Simulation summary

quartz (SiO2) [No. 154], F(O)-As(Si) associate, charge -1, spin 1/2, about C1 symmetry, nucleus: O with 1 Si at 1.58 Å and 1 As at 2.04 Å, 2.04 Å from the atom with the most spin
functional: DD-PBE0 on HSE06 geometries
remark: this charge is never the stable one
isotropic ¹⁷O hyperfine coupling a: -35.6 MHz
axial ¹⁷O hyperfine coupling b (A∥ = a + 2b): -10.5 MHz
net spin on the atom (in its Voronoi cell): 0.068 electrons

monoclinic HfO2, point defect As(O), charge +2, spin 1/2, on the O site with 3 Hf at a mean 2.08 Å, about C1 symmetry, nucleus: O with 3 Hf at 2.03 to 2.14 Å, 2.67 Å from the atom with the most spin
functional: PBEsol on HSE06 geometries
remark: this charge is never the stable one
isotropic ¹⁷O hyperfine coupling a: -11.4 MHz
axial ¹⁷O hyperfine coupling b (A∥ = a + 2b): -6.25 MHz
quadrupole coupling eQVzz/h of ¹⁷O: -0.69 MHz
net spin on the atom (in its Voronoi cell): 0.043 electrons

alpha-Al2O3 [R-3c], C on Al's site next to a vacancy of Al, charge +2, spin 2, about C1 symmetry, nucleus: O with 4 Al at 1.87 to 1.99 Å, 6.24 Å from the atom with the most spin
functional: DD-PBE0 on HSE06 geometries
remark: the ground state is unsure
isotropic ¹⁷O hyperfine coupling a: -7.26 MHz
axial ¹⁷O hyperfine coupling b (A∥ = a + 2b): -5.38 MHz
quadrupole coupling eQVzz/h of ¹⁷O: 3.14 MHz
net spin on the atom (in its Voronoi cell): 0.120 electrons